First-principles data

Compound & Case & Method & Average QTAIM atomic charge of Gd [e] & Average QTAIM atomic charge of Hf [e] & Average QTAIM atomic charge of O [e] \\
\hline
Gd:HfO2 in the non-polar Pbcn phase, with Gd on 6.25% of cation sites and compensating V_O on 1.56% of O sites & lattice-matched to the polar phase's (111) plane under +3% biaxial strain, own minimum-energy orientation, cation disorder from a single Hf30Gd2O63 SQS & r2SCAN+rVV10 & 2.22 & 2.73 & -1.37 \\